| Compound | System | Method | Remark | Oxygen net Bader charge per unit area [e/nm²] |
|---|---|---|---|---|
| the Mo-terminated A15 Mo3Si(001) / 7 O atoms per nm² / Mo2Si-terminated A15 Mo3Si(001) junction | listed from the bottom up, close-packed rows parallel | DFT (r2SCAN) | an idealized interface | -9.2 |
| Rh2Si-terminated MnP-type RhSi(101) / 2.6 O atoms per nm² / Rh2Si-terminated MnP-type RhSi(101) junction | bottom-up layer sequence, 0° between close-packed rows, leads aligned with one another | DFT (r2SCAN) | an idealized interface; a lower structure may exist | -4.1 |
| fcc-Rh(001)/O/fcc-Rh(001) with an interfacial O areal density of 6.9 nm⁻² | stacking from bottom to top, close-packed rows parallel | DFT (r2SCAN) | an idealized interface; a lower structure may exist | -5.2 |
| bcc Mo(001)/O/bcc Mo(001) junction with 6.7 O atoms per nm² | stacking from bottom to top, close-packed rows parallel | DFT (r2SCAN) | an idealized interface | -7.7 |
| bcc W(110)/O/bcc W(110) junction with 45.8 O atoms per nm² | stacking from bottom to top, close-packed rows parallel | DFT (r2SCAN) | an idealized interface; a lower structure may exist | -48.7 |
| fluorite-type NiSi2(111)/O (14.3 nm⁻²)/NiSi2(111) junction with both leads Si-terminated | bottom-up layer sequence, 0° between close-packed rows, leads aligned with one another | DFT (r2SCAN) | an idealized interface; a lower structure may exist | -24.2 |
| the fcc Cu(111) / 45.2 O atoms per nm² / fcc Cu(111) junction | listed from the bottom up, close-packed rows parallel, the two leads aligned | DFT (r2SCAN) | an idealized interface; a lower structure may exist | -50.8 |
| CsCl-type NiAl(110)/15.5 O atoms per nm²/CsCl-type NiAl(110) junction | stacking from bottom to top, close-packed rows parallel | DFT (r2SCAN) | an idealized interface; a lower structure may exist | -27.3 |
| MnP-type NiSi(010)/28.1 O atoms per nm²/MnP-type NiSi(010) junction | stacking from bottom to top, close-packed rows parallel | DFT (r2SCAN) | an idealized interface; a lower structure may exist | -47.3 |
| bcc Mo(110) / 14.2 O atoms per nm² / bcc W(110) junction | bottom-up, ≤ 0.3% lattice strain, aligned close-packed directions | DFT (r2SCAN) | an idealized interface | -16.7 |
| the Ir2Si-terminated MnP-type IrSi(101) / 2.4 O atoms per nm² / Ir2Si-terminated MnP-type IrSi(101) junction | listed from the bottom up, close-packed rows parallel, the two leads aligned | DFT (r2SCAN) | an idealized interface | -3.8 |